{"formula": "In2Ni6C", "sg": "P4/mmm, no. 123", "case": "Ge dopant on a C site, site fraction 1/4", "xc": "PET-OMat-S (machine-learned potential)", "substitutional energy [eV]": 0.62}
{"formula": "Mn2GaLiO6", "sg": "R3, no. 146", "xc": "HISS", "computed max. energy gap near EF [eV]": 3.040, "computed E_gap (HOMO-LUMO) [eV]": 3.040, "Voigt–Reuss–Hill shear modulus [GPa]": 137.9, "E_VRH [GPa]": 342.7, "elastic tensor component C11 [GPa]": 413.4, "elastic tensor component C12 [GPa]": 137.4}
{"formula": "InAgAu2Sb", "sg": "P3m1, no. 156", "case": "(11-20) surface, 4.3-Å-thick slab", "xc": "HSE06 hybrid DFT", "computed bandgap [eV]": 0.00}
{"formula": "CuAg2AsO4", "sg": "P1, no. 1", "case": "Cl dopant on an O site (site 3 of 4), site fraction 1/16", "xc": "r2SCAN meta-GGA", "average distance from the dopant atom to the nearest neighboring atom [angstrom]": 2.401, "lattice volume change on a per-atom basis [%]": 7.080}
{"formula": "NaAuSe2", "sg": "P21/c", "case": "(010) surface, 16.7 Å film", "xc": "HISS", "CBM depth below vacuum [eV]": 4.66}
{"formula": "Li2PbMnCl6", "sg": "R-3", "xc": "r2SCAN+rVV10", "net magnetic moment μ [μB/atom]": 0.50}
{"formula": "LiTlZnSe2", "sg": "C2/m", "case": "(110) surface, 11.6 Å film", "xc": "r2SCAN meta-GGA", "CBM depth below vacuum [eV]": 3.44}
{"formula": "HfTiNi8", "sg": "P4/m", "xc": "DFT-LDA", "volume per atom [Å³/atom]": 11.2}
{"formula": "Cr2TiHf3Si4", "sg": "Amm2, no. 38", "xc": "r2SCAN meta-GGA", "volume per atom [Å³/atom]": 15.5}
{"formula": "Si2CGe", "sg": "Fmm2", "case": "(110) surface, 8.1 Å film", "xc": "r2SCAN meta-GGA", "specific surface energy [J/m^2]": 1.26}
{"formula": "TaSnSe2", "sg": "P-6m2", "case": "(11-20) surface, 5.1 Å film", "xc": "r2SCAN+SOC", "computed bandgap [eV]": 0.00}
{"formula": "Cd4Hg3S6Se", "sg": "R3m", "case": "neutral S vacancy (site 1 of 6), 42-atom cell", "xc": "DFT-LDA", "computed E_gap (HOMO-LUMO) [eV]": 0.000}